Calculated properties

[rev-vdW-DF2] Ru(CO) adsorbed on Ru(0001) precovered with 3.9 N per nm², 1.02 nm² cell (remark: this method missed its lab check on clean surfaces; the search may have missed a lower arrangement of the layer): formation energy (against Ru(s), CH4(g), H2O(g) and H2(g)) = 2.66 eV, change in adsorption energy from the clean surface (positive if weaker) = 0.41 eV